Simulation summary

compound; symmetry; system; functional; remark; result
ordered Sn0.5Ge0.5Se2; C2/c, no. 15; two-dimensional crystal, layer number N = 1; N12; doubtful: it includes the strain energy of another functional's geometry; E_f -0.24 eV/atom
C4Cu4N4S3Se; R3m, no. 160; -; PBEsol; -; calculated energy gap 2.00 eV
Ba2SrIn; I-4; (110) surface, 10.0 Å film; rev-vdW-DF2; doubtful: it includes the strain energy of another functional's geometry; γ_surf 0.46 J/m^2
Ag6Pt7; R-3m, no. 166; -; mBEEF; doubtful: it includes the strain energy of another functional's geometry; E_f -0.01 eV/atom
Y4BSe2S; Cmmm; -; r²SCAN+SOC; -; "density of states N(E) averaged over approximately EF ± 0.4 eV 0.270 states/eV per atom; mixing enthalpy with respect to Cmmm Y4BSe3 and Cmmm Y4BS3 44.72 meV/atom"
CaF2-type N2U(111); -; 12.1 Å thick film; HSE06; -; "mean NN distance 2.254 Å; distance between the top and bottom atomic planes of the slab 10.50 Å; minimum interatomic distance 2.249 Å"
Ag2Ca3(100); P4/mbm, no. 127; 8.0 Å thick film; PBEsol; -; work function φ 2.96 eV
Al2CS(110); I-42d, no. 122; 8.9 Å thick film; r2SCAN; -; VBM depth below vacuum 5.16 eV
Al5As2InP4; Pm, no. 6; neutral vacancy on the P sublattice (VP) (site 3 of 4), 24-atom cell, μi = μi(pure element); HSE06; doubtful: it includes the strain energy of another functional's geometry; formation energy 3.24 eV
CCrHfN; P4/mmm, no. 123; substitutional Pb on the Hf site (PbHf), site fraction 1/8; HSE06; -; ΔE_sub 8.45 eV
Y3Cu4Si2; C2/m; (001) surface, 15.3 Å film; HSE06; doubtful: the cells may differ in a second way, such as a distortion that only some of them made, so their differences needn't come from the stated change; work function φ 2.98 eV
Fe3Pt2Ni3; Pmmm; neutral Fe-on-Pt antisite, 32-atom cell; r2SCAN; -; "average displacement of first-nearest-neighbor atoms away from the defect site -0.034 Å; max. displacement of host atoms 0.055 Å"
Mg2Cd3S5; I-4m2; (100) surface, 4.1 Å film; r2SCAN; -; γ_surf 0.47 J/m^2
Ta6W; C2/m, no. 12; -; r2SCAN; -; V/N 17.8 Å3/atom
S5SeZr3; P1, no. 1; substitutional Br on the Se site (BrSe), site fraction 1/4; MACE-MPA-0+D3(BJ) (machine-learned potential); -; ΔE_sub -0.96 eV
As3PSc8Te3; R-3m, no. 166; -; PBEsol; -; density of states N(E) averaged over approximately EF ± 0.4 eV 0.556 states/eV per atom